trigonal Hf4Al2CN (space group P-3m1, trigonal)
functional: r²SCAN
formation energy: -0.98 eV per atom

orthorhombic TiIrRuCu (space group Pmmm, orthorhombic)
functional: HSE06
remark: doubtful: it includes the strain energy of another functional's geometry
formation energy: -0.39 eV per atom

monoclinic Ca3HfZr2Sb6 (space group Cm, monoclinic)
functional: r2SCAN+rVV10
remark: doubtful: it includes the strain energy of another functional's geometry
formation energy: -0.89 eV per atom

cubic MgHf3C (space group Pm-3m, cubic)
functional: BLYP
remark: doubtful: it includes the strain energy of another functional's geometry
formation energy: -0.37 eV per atom